Simulation summary

At the SevenNet-l3i5 (machine-learned potential) level, tetragonal Mn2AuZn in P4/mmm (+1.12% shear strain between [001] and [110]) (remark: doubtful: it relaxed to a cell whose proportions differ from the given one's by over 8%) shows a strain energy per atom of 0.284 meV atom⁻¹ and a shear stress of 0.512 GPa.
According to PBE+D3(BJ), trigonal ZrS2 in P-3m1 (-2.25% biaxial strain in the (0001) plane, other dimensions held) has a strain energy per atom of 12.14 meV atom⁻¹ and an average in-plane normal stress (+ tensile, − compressive) of -4.039 GPa.
According to CHGNet 0.3.0+D3(BJ) (machine-learned potential), monoclinic CrF2 in P21/c (+2.4% biaxial strain in the (100) plane) has a strain energy per atom of 1.192 meV atom⁻¹ and an average in-plane normal stress (+ tensile, − compressive) of 0.187 GPa.
According to DFT (LDA), hexagonal NaMgP in P63mc (+0.75% biaxial strain in the (0001) plane) has a strain energy per atom of 0.906 meV atom⁻¹ and an average in-plane normal stress (+ tensile, − compressive) of 0.967 GPa.
According to PET-OMAD-S (machine-learned potential), orthorhombic HfTiCSi in Pmn21 (-1.2% biaxial strain in the (001) plane) has a strain energy per atom of 5.126 meV atom⁻¹ and an average in-plane normal stress (+ tensile, − compressive) of -5.300 GPa.
At the GFN1-xTB (tight binding) level, a sheet of C (+4% uniaxial strain in its plane, at right angles to a shortest lattice vector, other dimensions held) shows a strain energy per atom of 45.71 meV atom⁻¹ and a uniaxial stress (tension positive) of 13.50 N/m.
At the DFT (LDA) level, beta-Nb2N (-3.6% biaxial strain in the (0001) plane, other dimensions held) shows a strain energy per atom of 75.86 meV atom⁻¹ and an average in-plane normal stress (+ tensile, − compressive) of -27.91 GPa.
According to MACE-MPA-0 (machine-learned potential), tetragonal K2Zn6O7 in P42/mnm (-1.6% biaxial strain in the (001) plane) has a strain energy per atom of 2.797 meV atom⁻¹ and an average in-plane normal stress (+ tensile, − compressive) of -2.048 GPa.
At the SevenNet-0 (machine-learned potential) level, tetragonal Pb4As in I4/mmm (+4.5% shear strain between [100] and [001]) shows a strain energy per atom of 1.324 meV atom⁻¹ and a shear stress of 0.312 GPa.
According to Tersoff (force field), low quartz (SiO2) (-1.5% biaxial strain in the (11-20) plane) has a strain energy per atom of 2.213 meV atom⁻¹ and an average in-plane normal stress (+ tensile, − compressive) of -1.746 GPa.
At the PET-MAD-S 1.6 (machine-learned potential) level, orthorhombic TlPbI3 in Cmcm (+1.5% shear strain between [001] and [100]) shows a strain energy per atom of 0.200 meV atom⁻¹ and a shear stress of 0.102 GPa.
According to PBEsol+D3, CdS in P63/mmc (+3% biaxial strain in the (11-20) plane) has a strain energy per atom of 13.59 meV atom⁻¹ and an average in-plane normal stress (+ tensile, − compressive) of 3.658 GPa.
At the r2SCAN+SOC level, tetragonal ZrO2 in P42/nmc (+1.5% biaxial strain in the (001) plane) shows a strain energy per atom of 8.922 meV atom⁻¹ and an average in-plane normal stress (+ tensile, − compressive) of 8.260 GPa.
According to RPBE, tetragonal ScAlN2 in P4/mmm (+1% uniaxial strain along [100]) has a strain energy per atom of 1.173 meV atom⁻¹ and a uniaxial tensile stress (negative in compression) of 3.820 GPa.
At the r2SCAN+rVV10 level, hexagonal WSi2 (+2% biaxial strain in the (11-20) plane, other dimensions held) shows a strain energy per atom of 19.48 meV atom⁻¹ and an average in-plane normal stress (+ tensile, − compressive) of 11.20 GPa.
At the EAM (force field) level, orthorhombic FeCoPtNi in Pmmm (+1.6% uniaxial strain along [001]) shows a strain energy per atom of 0.716 meV atom⁻¹ and a uniaxial tensile stress (negative in compression) of 1.261 GPa.